Compound	Case	Theory	Remark	Result
V_As defect in the interface region of HfO$_2$ on GaAs(110)	5.0 Å into the GaAs from interface 1, the upper (110) face of GaAs against HfO$_2$, site bonded to 4 Ga	HSE06	one site in one model; this method missed its lab check	isotropic part of the 69Ga hyperfine tensor at the atom with the largest spin, charge state 0 1918.4 MHz
O vacancy with added H near the interface of amorphous SiO$_2$ on β-Ga$_2$O$_3$($\bar{2}$01)	site 1.0 Å deep in the β-Ga$_2$O$_3$ layer from interface 1	HSE06	one site in one model; the passivant doesn't stay bonded at the defect; the defect moves or rebonds away from this site; this method missed its lab check	isotropic part of the 69Ga hyperfine tensor at the atom with the largest spin, charge state +2 5567.2 MHz